Simulation summary

According to DFT-PBEsol, the (101) surface of LiBiF4 (I41/a) (4.8 Å film) has an electron affinity χ of 2.15 eV.

According to DFT (r2SCAN), the (010) surface of In2Ga2N3As (Cm) (5.1 Å film) has a VBM depth below vacuum of 5.22 eV.

At the DFT (r2SCAN) level, Ga3AlP2Sb2 (P3m1, no. 156) shows an electronic density of states near the Fermi level (within about 0.2 eV) of 0.024 states/eV per atom.

At the DFT (r2SCAN) level, ZrTiPd (110) (P4/mmm, no. 123) (9.0 Å thick layer) shows an electronic density of states near the Fermi level (within about 0.2 eV) of 1.070 states/eV per atom.